cubic Ir (Fm-3m), free-standing 1.33 nm thick (111) film, 6 atomic layers thick, [1-21] transport direction, T = 300 K by PBEsol on rescaled r2SCAN geometries (remark: not checked against measurements) -> ballistic electrical conductance per unit transverse length 29.9 G₀/nm, Sharvin conductance per unit area 1.75 ×10¹⁵ S/m², ballistic conductance per unit area relative to bulk 0.863, conductivity normalised by its bulk value at the same constant τ 0.676